DFT results

[DFT-PBE] Cu2TiTe3 (C2/m): density = 6.45 g/cm³, energy above competing phases = -21 meV/atom, cohesive energy = 3.68 eV/atom, states at Fermi level = 0.08 per eV per atom
[r2SCAN+U+rVV10] NaMn2O3(OH) (P-1): density = 4.13 g/cm³, energy above competing phases = 17 meV/atom